Simulation summary

Formula  Symmetry  Case  Method  Result
NaKCl2 (sodium potassium chloride)  #166  -  PBE  lattice parameter a 4.253 Å; length of lattice vector c 21.08 Å
GeSi3C3Sn  #156  N at the C position (N_C) (next to 3 Si and 1 Sn), sublattice concentration 1/12  PBE  lattice parameter a 3.383 Å; length of lattice vector c 11.54 Å; average bond length at the dopant site (4 nearest neighbors) 2.103 Å; ΔV/V (per-atom volumes) 0.250 %